Calculated properties

β-Si3N4, P-on-N substitution, 6h N site, q = -2, P off-site, no free-carrier scattering, 1×10²⁰ cm⁻³ by r2SCAN + T-matrix and Boltzmann transport (remark: this method missed its lab check on dopants that give free carriers; this method makes the pure crystal's conductivity far too high) → mean phonon-defect scattering rate from the mass change alone (2 THz) 0.051 ns⁻¹, mean phonon-defect scattering rate from the mass change alone (3 THz) 0.46 ns⁻¹, mean phonon-defect scattering rate from the mass change alone (4 THz) 1.2 ns⁻¹, mean phonon-defect scattering rate from the mass change alone (6 THz) 26 ns⁻¹, mean phonon-defect scattering rate from the mass change alone (8 THz) 36 ns⁻¹, mean phonon-defect scattering rate from the mass change alone (12 THz) 28 ns⁻¹
tetragonal GeO2, W-on-Ge substitution, defect charge +1, spin moment 1 μ_B, 1×10²⁰ defects per cm³, phonon-electron scattering not included by PBEsol (partly with r2SCAN force constants) + T-matrix and Boltzmann transport (remark: the same calculation in r2SCAN missed its lab check on dopants that give free carriers; leaves out scattering by the defect's spin or reorientation) → mean phonon-defect scattering rate from the mass change alone (1.5 THz) 0.58 ns⁻¹, mean phonon-defect scattering rate from the mass change alone (2 THz) 2.4 ns⁻¹, mean phonon-defect scattering rate from the mass change alone (3 THz) 37 ns⁻¹, mean phonon-defect scattering rate from the mass change alone (4 THz) 120 ns⁻¹, mean phonon-defect scattering rate from the mass change alone (6 THz) 43 ns⁻¹, mean phonon-defect scattering rate from the mass change alone (8 THz) 28 ns⁻¹
zinc blende BP, Ni-on-B substitution, +1 charge state, 1 × 10²⁰ defects per cm³, excluding phonon scattering by free carriers by r2SCAN + T-matrix and Boltzmann transport (remark: this method missed its lab check on dopants that give free carriers; rough, as its electronic state depends on the k-points) → mean phonon-defect scattering rate from the mass change alone (1.5 THz) 0.089 ns⁻¹, mean phonon-defect scattering rate from the mass change alone (2 THz) 0.31 ns⁻¹, mean phonon-defect scattering rate from the mass change alone (3 THz) 2.1 ns⁻¹, mean phonon-defect scattering rate from the mass change alone (4 THz) 11 ns⁻¹, mean phonon-defect scattering rate from the mass change alone (6 THz) 190 ns⁻¹, mean phonon-defect scattering rate from the mass change alone (8 THz) 85 ns⁻¹
ZnInGaO4 (space group R3m), Sc-on-Ga substitution, ordered model, charge q = 0, n_def = 1×10²⁰ cm⁻³ by PBEsol (partly with r2SCAN force constants) + T-matrix and Boltzmann transport (remark: the same calculation in r2SCAN missed its lab check; the real, disordered material conducts heat much less well) → mean phonon-defect scattering rate from the mass change alone (1.5 THz) 0.071 ns⁻¹